DFT results

PBE+D3(BJ) gives monoclinic ordered SnS1.5Se0.5 [P21/m, #11] (-2.25% biaxial strain parallel to (001)) a unit-cell edge length a of 6.277 Å, a unit-cell edge length b of 3.629 Å, a unit-cell parameter c of 11.96 Å, a volumetric mass density of 5.030 g/cm3, a nearest-neighbor distance averaged over all atoms of 2.585 Å and a minimum distance from Se to its nearest neighbors of 2.677 Å.

RPBE predicts that wurtzite BeTe [P63mc] has an average volume per atom of 23.4 Å³/atom.

DFT (LDA) gives tetragonal B2NAs [P-4m2, #115] a C44 of 210.7 GPa, a VRH Poisson's ratio of 0.164, a Vickers hardness (empirical model) of 27.75 GPa, a polycrystalline longitudinal sound velocity of 9.630 km s⁻¹, a transverse acoustic velocity vT in polycrystalline form of 6.107 km s⁻¹ and a Debye temperature from elastic constants of 950.5 K.

HSEsol predicts that wurtzite MgTe [P63mc] (-3.6% biaxial strain in the (0001) plane) has a theoretical bandgap energy of 3.08 eV. Measurements on unstrained MgTe (β, wurtzite, P63mc) find a band gap of 3.49 eV (direct).